{"compound": "Hf2Ta2B2C3", "space_group": "No. 164", "system": "(01-13) slab", "method": "DFT (r2SCAN)", "γ_surf [J m-2]": 2.03}